crystal  space group  case  lab value  method  remark  result
Cr2SnC  R3m  -  -  PBEsol+SOC  -  density of states within about 0.2 eV of the Fermi level 1.101 states/eV per atom; largest spin moment on one atom 1.460 μB; largest orbital moment on one atom, in size 0.006 μB
NiAs-type CrS  -  at the lattice parameters of NbS  unstrained CrS (C2/c): ordered moment 3.4 μB (for Cr, 77 K)  LDA+SOC  -  density of states within about 0.2 eV of the Fermi level 1.238 states/eV per atom; largest spin moment on one atom 2.566 μB; largest orbital moment on one atom, in size 0.021 μB
In4NP2Sb  Pm  -  -  DFT-PBEsol  -  density of states within about 0.2 eV of the Fermi level 0.193 states/eV per atom
Cu3InSn3Bi  Pmm2  at the lattice parameters of Au3InSn3Bi  -  DFT-PBEsol  doubtful: a control may not isolate what it is meant to, or may not be quite as described  density of states within about 0.2 eV of the Fermi level 0.537 states/eV per atom
Mg2TiAu2Ga2  R-3m  -  -  LAK  -  density of states within about 0.2 eV of the Fermi level 0.483 states/eV per atom
Ag5Li3  P4/mmm  -  -  DFT-HSE06  -  density of states within about 0.2 eV of the Fermi level 0.282 states/eV per atom
Ca2Pt2Pd2P3  I-4m2  -  -  AM05  -  density of states within about 0.2 eV of the Fermi level 0.423 states/eV per atom
AgZn5  P-62m  -  -  HSE12s  -  density of states within about 0.2 eV of the Fermi level 0.143 states/eV per atom